| Crystal | System | Method | Remark | Segregation energy from a substitutional site in bulk Mo (negative if bound) [eV] |
|---|---|---|---|---|
| Ir segregant at the Σ3 (111)[1$\bar{1}$0] STGB in bcc Mo | substituting on the most open Mo site, one solute atom per 0.69 nm² | r²SCAN | this method missed its lab check | -1.18 |
| magnesium segregated at the Mo(110)∥TiN(001) coincidence interface | substituting for Mo 3.2 Å from the interface plane, one solute atom per 0.84 nm², matched at 12:10 surface cells, rotated by 26.2°, TiN strained by -1.9% and -4.1% | r²SCAN | not checked against measurements; an idealized interface, with no sites tried inside the TiN | -0.23 |